First-principles data

Calculations on Be replacing Mo in molybdenum mononitride (MoN) in Pnma with RPBE on r2SCAN geometries (remark: not checked against measurements; the perfect host can distort, which makes this less sure) yield a dissolution energy of Be with elemental bulk Be and Mo as reference states of 0.24 eV.
With PBEsol on r2SCAN geometries, we obtain for W_i in amorphous Ta39Al14N47 (seeded in the largest open-volume sites and relaxed, site-averaged) (remark: not checked against measurements; a learned potential made the glass) a solution energy referenced to bulk W of 2.07 eV.
With HSE06 on r2SCAN geometries, we obtain for Co_i in amorphous Zn2SiO4 (charge state q = +2, electron chemical potential at midgap, average over the cells' most stable sites) (remark: not checked against measurements; a learned potential made the glass) a solution energy relative to a free Co atom of -5.35 eV.
With r²SCAN, we obtain for interstitial Rh in niobium diboride (NbB2) in P6/mmm (remark: not checked against measurements; the ideal crystal is unstable in this method; it pushes an atom of B off its site) a solution energy of Rh relative to bulk Rh of 5.87 eV.
Calculations on Br at a vacancy trap on the V sublattice of vanadium disilicide (VSi2) in P6222 (Br coordinated by 4 V and 8 Si, one Si displaced from its site onto the V sublattice, vacancy formation energy included, Br from HBr with H2 as by-product, removed V referenced to elemental V) with r2SCAN+rVV10 on rescaled r2SCAN geometries (remark: not checked against measurements) yield a dissolution energy neglecting zero-point vibrations of 7.72 eV and a ΔE_sol (with r2SCAN ZPE correction) of 7.73 eV.
Calculations on F at a vacancy trap on the Hf sublattice of hafnium diboride (HfB2) in P6/mmm (F coordination: 6 B + 2 Hf, vacancy E_f included, F ref.: HF with H2 evolved, Hf ref.: pure element) with r²SCAN (remark: not checked against measurements) yield a dissolution energy neglecting zero-point vibrations of 7.56 eV and a ZPE-corrected solution energy of 7.50 eV.
With HSE06 on r2SCAN geometries, we obtain for an extra Ni atom in amorphous SiBCN with 8% H (charge +1, Fermi level at mid-gap, mean over cells' lowest sites) (remark: not checked against measurements; the glass is a bond-switching model; the guest binds to a flaw of the glass in some cells; charge or spin leaves the guest in some cells; the glass settled further in some cells) a solution energy relative to a free Ni atom of -3.26 eV.
With optB86b-vdW on r2SCAN geometries, we obtain for Ta replacing Ni in dinickel silicide (Ni2Si) in Pnma (lowest-energy inequivalent site) (remark: not checked against measurements) a dissolution energy of Ta with elemental bulk Ta and Ni as reference states of 1.10 eV.
With RPBE on rescaled r2SCAN geometries, we obtain for P at a vacancy trap on the C sublattice of Ti2AlC in P63/mmc (P coordination: 6 Ti, incl. E_f(V_C) vs. elemental C, P source: PH3, H2 released) (remark: not checked against measurements) a dissolution energy neglecting zero-point vibrations of 1.22 eV and a ΔE_sol (with r2SCAN ZPE correction) of 1.08 eV.
Calculations on In replacing N in diniobium nitride (Nb2N) in P-31m (lowest-energy inequivalent site) with RPBE on r2SCAN geometries (remark: not checked against measurements) yield an E_sol(In) vs. bulk In and N2 of 8.79 eV.
Calculations on Rh_i in amorphous Ge2As3Se5 (charge state q = +2, electron chemical potential at midgap, average over the cells' most stable sites) with r²SCAN (remark: not checked against measurements; a learned potential made the glass; the guest binds to a flaw of the glass in some cells; charge or spin leaves the guest in some cells; an electronic state is unsure; the glass settled further in some cells) yield a solution energy referenced to bulk Rh of 0.72 eV and a solution energy relative to a free Rh atom of -4.68 eV.
With RPBE on r2SCAN geometries, we obtain for Zn replacing O in iridium oxide (IrO2) in P42/mnm (Δμ_i ≤ 0 and vacancy E_f ≥ 0 as the only bounds on the rich limits, no limits from other compounds) (remark: not checked against measurements) a heat of solution of bulk zinc at the Ir-rich limit of 2.94 eV and a heat of solution of bulk zinc at the O-rich limit of 3.85 eV.
With r²SCAN, we obtain for interstitial Cd in Ta5N6 in P63/mcm (remark: not checked against measurements; the ideal crystal is unstable in this method) a solution energy of Cd relative to bulk Cd of 4.29 eV.
Calculations on Re replacing Si in nickel disilicide (NiSi2) in Fm-3m with RPBE on r2SCAN geometries (remark: not checked against measurements) yield a dissolution energy of Re with elemental bulk Re and Si as reference states of 1.44 eV.
With HSE06 on r2SCAN geometries, we obtain for Ga_i in amorphous Al3O3N (charge state q = +1, electron chemical potential at midgap, average over the cells' most stable sites) (remark: not checked against measurements; a learned potential made the glass) a solution energy relative to a free Ga atom of -1.43 eV.
Calculations on one triplet O2 molecule in amorphous Ta3N5 (at one cell's lowest site, centred 2.7 Å from the nearest atom of the undisturbed glass, closest contact O to N 2.73 Å) with r2SCAN on r2SCAN+rVV10 geometries (remark: not checked against measurements; a learned potential made the glass; the search can miss sites where the gas takes an electron or reacts; for the intact gas, which may also react with the glass) yield an energy of solution from the gas phase (negative if energetically favourable) of 0.12 eV.